rev-vdW-DF2 gives the band of the symmetric N-H stretch of NH2 bonded to Hf (the higher in wavenumber of 2 such; one mode per cell) at the reacting site after the step N-H* + N-Hf(NH2)3* → (N)2Hf(NH2)2* + NH3 (earlier: HfCl4 binds at N-H and loses Cl as HCl, then NH3 replaces the grafted group's Cl with NH2, releasing HCl (three times)) on β-Si3N4(0001) with 6.0 NH2 and 6.0 NH per nm² (1.5 nm² cell) (remark: not checked against measurements; the product may have lower forms) an IR intensity per cell with the field normal to the surface of 0.1 km/mol. DFT-HSE06 predicts that O at an interstitial site paired with H at an interstitial site in 4H-SiC (total magnetic moment 1 μB for q = 0 and 0 μB for q = -1, metastable configuration at q = -1) (remark: one charge is never the lowest (negative U); one charge would lose its carrier to a band) has an E(-/0) - E_VBM of 3.15 eV and an E_CBM - E(-/0) of -0.01 eV.